Simulation summary

HSE06 on r2SCAN geometries gives a Ga atom (neighbours O at 1.84, 1.90 and 1.91 Å; nearest metal In at 3.06 Å; 2.83 Å from the defect) with the most spin in its sphere at an O vacancy holding one H (charge 0; as H on metal; the missing O was bonded to 1 In and 2 Ga; nearest metals Ga at 1.8 Å, In at 2.1 Å, Ga at 2.8 Å, In at 3.5 Å and Ga at 3.7 Å) in indium gallium oxide (amorphous, 1 In per 1 Ga) (remark: a learned potential made the glass; it may ionize in a larger cell; this form is never the stable one in HSE06) a site-projected s spin magnetisation (PAW sphere) of 0.186 electrons, a p-orbital spin population in the atom's PAW sphere of 0.131 electrons and a net spin of d character in the atom's projector augmented-wave sphere of 0.000 electrons.

r2SCAN+rVV10 predicts that the band of the rock of CH3 bonded to Mo and Si (the 3rd highest in wavenumber of 3 such; one mode per cell) at the reacting site before the step Cl* + SiMe3* → SiMe3Cl (earlier: SiMe3Cl dissociates at its bond to Cl) on bare Mo(110) surface (computational cell 1.1 nm² in area) (remark: not checked against measurements) has an out-of-plane IR intensity per cell of 0.0 km/mol.

r2SCAN molecular dynamics gives one impact of a neutral 25 eV Ar atom on β-Si3N4(0001) with 6.0 NH2 and 6.0 NH per nm², after adding 2.7 HCl per nm² (incident along the normal, aimed at a point 0.1 Å from the highest Si atom, on a line that passes 1.66 Å from H 4.3 Å above the top and 1.73 Å from N 3.3 Å above the top, slab at 0 K, depths below the host's highest atom, negative above it) (remark: the total energy wasn't well conserved; one trajectory, not a mean) an E_kin,slab(t = 335.2 fs) of 6.08 eV and an E_kin,slab(t = 376 fs) of 6.24 eV.

r2SCAN-D4//ωB97X-D3(BJ) predicts that the gas-phase oxidative addition Ir(EtCp)(CO) + SiH2Cl2 → Ir(SiH2Cl)(EtCp)Cl(CO) (remark: the same calculation in ωB97M-V missed its lab check on transition metals' reaction enthalpies; strong spin-orbit coupling is left out) has a ΔH_rxn at 298 K of -214.2 kJ/mol.